Computed values

Compound  Space group  Case  Functional  E_vac − E_F [eV]
(10-12)-oriented Al3Hf2Ta2 surface  P6/mmm, No. 191  -  r²SCAN  4.09
(112)-oriented D022 Al3Ti surface  -  -  r²SCAN  4.21
Nb2Si  I4/mcm  (101) surface  r²SCAN  3.84
(010)-oriented Cd3Ni2Sc2 surface  Cmmm, No. 65  NM calculation  r²SCAN  3.84